When CdMgTe7Zn5 (Cm, No. 8) is calculated with PBEsol (remark: without LO-TO splitting), the highest zone-center phonon is 260 cm-1. We ran CHGNet 0.3.0 (machine-learned potential) on NaLa2TaO6 (P21/c) (+2.25% shear strain between [010] and [100]) (remark: without LO-TO splitting) and found that its highest zone-center phonon is 648 cm-1.